DFT results

At the r2SCAN meta-GGA level, Pt3S2 [R-3m] (wavelength: 633, thickness: 10) shows a b* color value (+ yellow, − blue) of 7, a chroma in the L*a*b* color space of 8, a total solar absorptance of a smooth, flat surface of 45 %, a light transmittance τ_v of a layer of thickness 10 nm under daylight illumination of 43 %, a bandwidth of hyperbolic dispersion of 0.34 eV and a polarization-dependent reflectance difference (633 nm) of 39 points.
According to DFT (PBEsol), ScW2C3 [P63/mmc] (wavelength: 633, thickness: 10) has a b* color value (+ yellow, − blue) of -6, a chroma in the L*a*b* color space of 8, a total solar absorptance of a smooth, flat surface of 56 %, a light transmittance τ_v of a layer of thickness 10 nm under daylight illumination of 37 %, a bandwidth of hyperbolic dispersion of 0.00 eV and a polarization-dependent reflectance difference (633 nm) of 2 points.